Compound & Space group & Case & Functional & sum of Hf atomic spin populations [electrons] & sum of La atomic spin populations [electrons] & sum of O atomic spin populations [electrons] & sum of W atomic spin populations [electrons] \\
\hline
monoclinic HfO2 & P21/c, No. 14 & substitutional La impurity at the Hf site next to a substitutional W impurity at the Hf site, q = -1, S = 1, approximate C1 symmetry & DD-PBE0 on HSE06 geometries & 0.07 & 0.00 & 0.45 & 1.48 \\